Calculations on the reaction APTES → C9H22NO3Si* + H* (by N-H scission; APTES = (3-aminopropyl)triethoxysilane) on OH-terminated amorphous HfO2 (6.7 OH nm⁻²) (1.19 nm² of surface per supercell) with r²SCAN+rVV10 (remark: an unconfirmed saddle; one patch of a glass that a learned potential made) yield a Bader charge of the reacting Hf atom at the transition state of 2.71 e, a Bader charge of the reacting O atom at the transition state of -1.26 e, a Bader charge of the reacting N atom at the transition state of -1.30 e and a Bader charge of the reacting H atom at the transition state of 0.60 e. With r²SCAN+rVV10, we obtain for the etch step (*N)HfF3 + HCl(g) → *NH + HfClF3(g) (HCl breaking the last Hf-N back bond; once the site has reacted with 2 HF; Hf in place of the reacting Si atom; the site also has a dative bond to *NH2) on NH2/NH-terminated β-Si3N4(0001) (6.0 and 6.0 nm⁻², respectively) (periodic surface cell, 1.50 nm² in area) a Bader charge of the reacting Hf atom at the transition state of 2.74 e, a Bader charge of the reacting Cl atom at the transition state of -0.46 e and a Bader charge of the reacting H atom at the transition state of 0.35 e. With r²SCAN+rVV10, we obtain for the reaction O-H* + HfCl4 → O-HfCl3* + HCl at a full inhibitor layer of 2,2,6,6-tetramethyl-3,5-heptanedione (enol) (bound by Hthd + OH* → C11H19O2* + H2O; 1.4 per nm²) on OH-terminated amorphous SiO2 (4.1 OH nm⁻²) (1.45 nm² of surface per supercell) (remark: an unconfirmed saddle; one patch of a glass that a learned potential made; the reference layer relaxed to a lower form; the slab has a lower form) a Bader charge of the reacting Hf atom at the transition state of 2.60 e and a Bader charge of the reacting Cl atom at the transition state of -0.72 e. With r²SCAN+rVV10, we obtain for the reaction HfCl4 → HfCl3* + Cl* at a full inhibitor layer of butylphosphonic acid (bound by BuPO3H2 → PC4H10O3* + H*; 3.8 per nm²), less one molecule per cell, on pristine C54-TiSi2(001) (1.57 nm² of surface per supercell) (remark: an unconfirmed saddle; other bonds change too; the slab has a lower form) a Bader charge of the reacting Hf atom at the transition state of 2.28 e and a Bader charge of the reacting Cl atom at the transition state of -0.67 e. With r²SCAN+rVV10, we obtain for the reaction HfCp(NMe2)3 → Hf(C5H5)(NMe2)2* + NMe2* (HfCp(NMe2)3 = (cyclopentadienyl)tris(dimethylamido)hafnium) at a full inhibitor layer of methanesulfonic acid (bound by MeSO3H → CH3SO3* + ½ H2; 5.4 per nm²), less one molecule per cell, on bare copper(111) (1.48 nm² of surface per supercell) (remark: an unconfirmed saddle; the inhibitors move aside, over an unknown barrier; the reference layer relaxed to a lower form) a Bader charge of the reacting Hf atom at the transition state of 2.42 e and a Bader charge of the reacting N atom at the transition state of -1.16 e.